reaction W(OH)2(g) → W(OH)(g) + OH(g)
functional: ωB97M-V//ωB97X-D3(BJ)
remark: not checked against measurements; a ground state's spin is unsure
BDE(0 K): 5.44 eV

SiF2I2 on Si-terminated MnP-type RhSi(011), axes b < a < c
functional: r²SCAN+rVV10//rev-vdW-DF2
remark: the same calculation in rev-vdW-DF2 missed its lab check on binding energies
Gibbs adsorption energy within the harmonic approximation at 200 °C and 10 Pa: 0.57 eV
Gibbs adsorption energy within the harmonic approximation at 300 °C and 10 Pa: 0.83 eV
Gibbs adsorption energy within the harmonic approximation at 400 °C and 10 Pa: 1.08 eV

LuSi in No. 63, Lu_Si antisite paired with an Si interstitial, lowest-energy configuration found
functional: r²SCAN + dilute-defect thermodynamics
remark: not checked against measurements
effective formation energy at 300 °C in the stoichiometric crystal: 6.66 eV
apparent activation energy of defect formation at 300 °C for a 0.2 at.% Lu excess: 4.56 eV
apparent activation energy of defect formation at 300 °C for a 0.2 at.% Si excess: 8.11 eV

surface reaction CH(ads) + O(ads) → OH(ads) + C(ads) on Ir(211)
functional: rev-vdW-DF2
dTS(C-H), breaking bond: 1.44 angstrom
transition-state H–O distance for the bond being formed: 1.15 angstrom
transition-state imaginary-mode wavenumber with immobile slab atoms, sign dropped: 1104 1/cm
Bader charge on the adsorbate in the transition state (net): -0.92 e
ZPVE correction to the forward barrier height: -0.11 eV

single Au atom on freestanding graphene containing a 21.8° tilt grain boundary composed of 5-7 rings
functional: RPBE on r²SCAN+rVV10 geometries
remark: not checked against measurements
penetration barrier through the sheet from the landing site: 6.72 eV

the reaction SiI3N(C(CH3)(NCH3))(CH3)* → SiI2N(C(CH3)(NCH3))(CH3)* + I* on Co/Si-terminated CoSi(100)
functional: harmonic transition-state theory on r²SCAN+rVV10//rev-vdW-DF2
remark: the same calculation in rev-vdW-DF2 missed its lab check on barriers; a lower, chelated state may have been missed; the saddle is mainly another motion than the bond's breaking; the slab's lower magnetic state isn't used
log10 k_fwd (s⁻¹) at 200 °C: 11.2
log10 k_fwd (s⁻¹) at 300 °C: 11.6
log10 k_fwd (s⁻¹) at 400 °C: 11.9

MeSO3H adsorbed on β-Si3N4(0001) with 6.0 NH2 and 6.0 NH per nm², adsorbed without dissociation, 0.67/nm²
functional: r²SCAN+rVV10
remark: at best metastable, as a reacted form is lower in r2SCAN+rVV10
d_min(O_ads···H_surf), nonbonded: 2.39 angstrom
maximum adsorption-induced S–O bond length change: 0.011 angstrom

Hf0.5Zr0.5O2 (polar orthorhombic Pca2₁) doped with Sb on 6.25% of the cation sublattice and charge-balanced by vacancies on 1.56% of O sites, relaxed lattice parameters and positions (zero stress), one Hf15Zr15Sb2O63 SQS, no configurational averaging
functional: PBEsol
⟨ε^S⟩, static relative permittivity: 25.4
static dielectric constant along the long a axis at fixed strain: 23.0
static relative permittivity εr along the b axis at constant strain: 27.3
clamped static relative permittivity along the polar axis c: 26.1